Computed values

- Pb2Sb2O7 (#46): HSE06 computed E_gap 3.2 eV
- (110) B2 NiGa surface, nonmagnetic calculation: r2SCAN work function Φ 4.8 eV
- KCr3S5 (#12): r2SCAN+rVV10 volume 19 Å³/atom
- Ni4Pt5 (I4/mmm): r2SCAN formation energy from the elements -0.1 eV per atom